First-principles data

hydroxylated α-Al2O3(0001) surface with 15.3 bridging OH groups per nm², band of the rock of CH3 bonded to O (2 modes per cell) at the reacting site after the step O-H* + Hf(MeCp)2Me(OMe) → O-Hf(MeCp)2(OMe)* + CH4, 1.4 nm² supercell by r²SCAN+rVV10 (remark: the product may have lower forms) -> fraction of the band's vibrational character from the assigned motion 79 %
gas-phase dissociative ionization e⁻ + i-C4H10 → tBu + H⁺ + 2 e⁻, parent molecule: isobutane by B2GP-PLYP-D3(BJ)//ωB97X-D3(BJ) (remark: this method's mean absolute error is over its lab check's limit) -> 0 K thermochemical threshold energy 17.55 eV
α-cristobalite SiO2 (101) with silanol number α_OH = 4.9 nm⁻² (single silanols), C atom (in a molecule with no bond to the surface; bonded to H and 2 N; C-N 1.32 to 1.36 Å) of intact adsorbed 1,2,4-triazole, surface coverage 0.61 nm⁻² by HSE06 ΔSCF on r²SCAN+rVV10 geometries (remark: not checked against measurements) -> core-level C 1s binding-energy shift (relative to C bonded to H and 2 N in gaseous triazole, 1.32 and 1.36 Å from its heavy neighbours) 0.42 eV
non-crystalline HfO2 with 6.7 surface OH groups per square nanometer, reaction Ru(tmm)(CO)3 → Ru(tmm)(CO)2* + CO (Ru(tmm)(CO)3 = tricarbonyl(trimethylenemethane)ruthenium) at a full inhibitor layer of (dimethylamino)trimethylsilane (bound by SiMe3(NMe2) + H* → SiC3H9* + C2H7N; 2.5 per nm²), 1.19 nm² surface unit cell, gas-phase pressure of 10 Pa by transition-state theory on r²SCAN+rVV10 (remark: not checked against measurements; a higher saddle may lie on the way; an unconfirmed saddle; one patch of a glass that a learned potential made; the separated products may be too high; with estimated vibrations) -> log10 of the site-normalised net rate (s⁻¹) at 150 °C, parallel reactions not considered -27.8, log10 of the site-normalised net rate (s⁻¹) at 250 °C, parallel reactions not considered -22.6, log10 of the site-normalised net rate (s⁻¹) at 350 °C, parallel reactions not considered -19.0